Simulation summary

[r2SCAN meta-GGA] ZrNi2Si2 on ZnO(0001): interface energy E_int = -1.52 J/m²
[r2SCAN+rVV10 with HSE06 band edges] SnSe₂/GaTe vdW heterojunction (remark: this method failed a lab check: barrier for holes): valence band offset E_v(GaTe) − E_v(SnSe₂) = 0.769 eV
[r2SCAN+rVV10 with HSE06 band edges] cubic La₂O₃ (110)/trigonal CaMg₂As₂ (0001) stack: valence band offset E_v(La₂O₃) − E_v(CaMg₂As₂) = -3.15 eV, conduction band offset E_c(La₂O₃) − E_c(CaMg₂As₂) = -0.08 eV
[r2SCAN+rVV10] cubic TaC (100)/cubic ZnS (110) junction (remark: this method failed a lab check: work of separation): work of separation W_sep = 0.72 J/m²
[r2SCAN+rVV10] cubic AuZn (100)/rhombohedral ZnSnO₃ (112̄0) junction: shortest interfacial contact distance = 1.92 Å, interface dipole Δ = -1.10 eV
[r2SCAN+rVV10] Pm-3n V3Sb(111) on P-3m1 La2O2S(0001) (remark: this method failed a lab check: work of separation): work of separation W_sep = 2.56 J/m²
[HSE06 hybrid DFT] Al in place of Ge at the interface of NiGe(101) on Ge(111), 1.79×10¹⁴ per cm² (remark: an idealized interface; the same calculation in r2SCAN failed its lab check): energy on the substitutional site in the interior of Ge relative to the main interface site = 1.22 eV, energy difference ΔE (substitutional site in the 3rd Ge atomic plane minus main interfacial site) = 1.01 eV, energy on the Ge site in the first atomic layer of NiGe relative to the main interface site = 0.12 eV, solute energy measured from the principal interface site (substitutional for Ge, third NiGe atomic plane) = 0.00 eV, ΔE (substituting for Ge in bulk NiGe, relative to the main interface site) = 0.26 eV
[r2SCAN+rVV10] ML WSSe (Se side down)/Ir (111): W_ad (unrelaxed) = 0.887 J/m², interfacial spacing = 2.603 Å, contact work function = 5.644 eV, change in E_vac after adding the 2D layer = -0.500 eV